Calculations on the Mg–vacancy complex (Mg_Hf–V_O) in monoclinic HfO₂ (charge 0, on the O site with 3 Hf at 2.04 to 2.14 Å, atom: O with 2 Hf at 2.01 to 2.09 Å and 1 Mg at 2.05 Å, 2.1 Å from the defect) with HSE06 ΔSCF on r²SCAN geometries (remark: such values missed their lab check) yield a ΔEB(O 1s) relative to the same site in the perfect lattice of -0.60 eV and an O 1s core-level binding energy shift relative to the average over O sites in the perfect crystal of -0.86 eV.
Calculations on an O atom (of a hydroxyl; neighbours Ga at 2.02 Å (which has 5 O), Zn at 2.07 Å (5 O), In at 2.23 Å (5 O); H at 0.974 Å; 0.97 Å from the defect) at interstitial H (charge +1; as a hydroxyl; nearest metals Zn at 2.6 Å, Ga at 2.7 Å, In at 2.7 Å, Zn at 2.7 Å and Zn at 2.8 Å) in a-InGaZnO₄ model prepared by cooling at 270 K/ps with LAK ΔSCF on r²SCAN geometries (remark: a learned potential made the glass; without the cell's charged background, about 0.2 eV higher per unit of positive charge) yield an O 1s chemical shift in binding energy, referenced to the average of all O sites in the defect-free film of 1.77 eV.
Calculations on an O atom (neighbours Ga at 1.81 Å (which has 4 O), Zn at 1.93 Å (4 O), In at 2.09 Å (5 O)) in a-In–Ga–Zn–O with cation ratio In:Ga:Zn = 1:3:2 (non-defective cell, melt-quench realization 4) with LAK ΔSCF on r²SCAN geometries (remark: not checked against measurements; a learned potential made the glass) yield an O 1s chemical shift in binding energy, referenced to the average of all O sites in the defect-free film of -0.23 eV.
Calculations on an O atom (bonded to C, and to 3 Mo of the surface) of intact adsorbed tBuCOOH on bare Mo(110) (coverage 0.89 per nm²) with RPBE ΔSCF on r²SCAN+rVV10 geometries (remark: not checked against measurements) yield a core-level O 1s binding-energy shift (relative to O bonded to C in gaseous tBuCOOH, after adding the adsorbate-free surface's work function) of -1.47 eV.